Computed values

PdZnP2 (Pca21), (010) surface by DFT (r2SCAN) → E_vac − EF 4.93 eV
CaFe4V2O12 (R3m) by r2SCAN+U → crystallographic density Dx 3.94 g/cm³, E_hull (compound itself excluded from the hull) 54 meV/atom